First-principles data

Within TASK, Si_Hf point defect close to the interface of amorphous HfO2 on amorphous InGaZn4O7 (within a-HfO2, 2.5 Å beyond interface 1, first shell of 7 O) (remark: one site in one model; a metastable level in HSE06; includes a wider rearrangement of the stack; not converged with the cell's size; the same calculation in HSE06 missed its lab check) is found to have a Fermi level above the amorphous InGaZn4O7 VBM at which charge states +1 and 0 have equal formation energy of 0.44 eV.

Within r²SCAN, an O vacancy near the interface of amorphous Al2O3 on amorphous InGaZn4O7 (0.4 Å into the amorphous Al2O3 from interface 2) (remark: one site in one model; one charge is only metastable; the defect moves or rebonds away from this site; a lower state of another sort isn't counted; an unsure charge correction; a lower structure may be missing; the same calculation in HSE06 missed its lab check) is found to have a Fermi level above the amorphous InGaZn4O7 VBM at which charge states +2 and +1 have equal formation energy of 4.30 eV and a Fermi level above the amorphous InGaZn4O7 VBM at which charge states +2 and 0 have equal formation energy of 2.40 eV.